DFT results

We ran DFT (PBEsol) on trigonal CsKSbF$_{6}$ (space group #156) (at the lattice parameters of CsKBiF$_{6}$) and found that its lowest optical phonon at the zone centre (negative if imaginary) is 12.42 cm⁻¹.

When cubic MnIrCoGe (space group #216) (12 GPa) is calculated with HISS, the lowest optical phonon at the zone centre (negative if imaginary) is 200.9 cm⁻¹.

We ran PET-MAD-S 1.6 (machine-learned potential) on CaAg2In (space group Fm-3m) (at 3 GPa) and found that its lowest optical phonon at the zone centre (negative if imaginary) is 84.25 cm⁻¹.

When hexagonal Ti$_{2}$Se (space group #194) (at the lattice parameters of Hf$_{2}$Se) is calculated with HSE06 hybrid DFT, the lowest optical phonon at the zone centre (negative if imaginary) is 82.82 cm⁻¹.

We ran HSE06+D3 on HfZrS2Se2 (space group Cm) (+3% uniaxial strain along [010], other dimensions held) and found that its lowest optical phonon at the zone centre (negative if imaginary) is 61.04 cm⁻¹.

When rhombohedral Ga$_{4}$AlBN$_{6}$ (space group #146) (+2% [0001] uniaxial strain, lateral dimensions fixed) is calculated with r2SCAN meta-GGA, the lowest optical phonon at the zone centre (negative if imaginary) is 163.8 cm⁻¹, the mean electronic relative permittivity is 5.242, the long-wavelength refractive index (mean over directions) is 2.289 and the birefringence (extraordinary less ordinary index) is 0.088.

When eta-Hf3N2 (space group R-3m) is calculated with HSE06+D3(BJ), the lowest optical phonon at the zone centre (negative if imaginary) is 103.5 cm⁻¹.

We ran PET-OMat-S (machine-learned potential) on tetragonal CeCoGe$_{3}$ (space group #107) (+0.5% strain applied along the [100] axis) and found that its lowest optical phonon at the zone centre (negative if imaginary) is 95.22 cm⁻¹.

When trigonal Ti$_{2}$N (space group #164) (at the lattice parameters of Hf$_{2}$N) is calculated with DFT (PBEsol), the lowest optical phonon at the zone centre (negative if imaginary) is 191.9 cm⁻¹, the electron-phonon coupling constant λ is 0.650 and the electrons' mean free path at 300 K is 1.891 nm.

We ran DFT (PBEsol) on Li2TlAsI6 (space group R-3) and found that its lowest optical phonon at the zone centre (negative if imaginary) is 33.40 cm⁻¹, its mean electronic relative permittivity is 6.157 and its long-wavelength refractive index (mean over directions) is 2.481.

When tetragonal Ca$_{3}$BiBrCl$_{2}$ (space group #123) is calculated with PET-OMAD-S (machine-learned potential), the lowest optical phonon at the zone centre (negative if imaginary) is -36.34 cm⁻¹.

We ran r2SCAN meta-GGA on tetragonal Zr$_{2}$GeSiO$_{8}$ (space group #82) and found that its lowest optical phonon at the zone centre (negative if imaginary) is 168.8 cm⁻¹, its mean lattice thermal conductivity at 300 K is 11.93 W/(m K), its lattice thermal conductivity across the c axis at 300 K is 13.46 W/(m K), its lattice thermal conductivity along the c axis at 300 K is 8.868 W/(m K) and its mean lattice thermal conductivity at 300 K with a single isotope of each element is 12.12 W/(m K).

We ran r2SCAN meta-GGA on tetragonal LaPdMnGe$_{2}$ (space group #119) and found that its lowest optical phonon at the zone centre (negative if imaginary) is 72.91 cm⁻¹.

When orthorhombic IrPtSi$_{2}$ (space group #26) is calculated with PET-OMat-S (machine-learned potential), the lowest optical phonon at the zone centre (negative if imaginary) is 51.02 cm⁻¹.

When Cs2HfI6 (space group Fm-3m) is calculated with r2SCAN meta-GGA, the lowest optical phonon at the zone centre (negative if imaginary) is 15.27 cm⁻¹.

When Rb2AgBr3Cl (space group Amm2) is calculated with r2SCAN meta-GGA, the lowest optical phonon at the zone centre (negative if imaginary) is 51.39 cm⁻¹.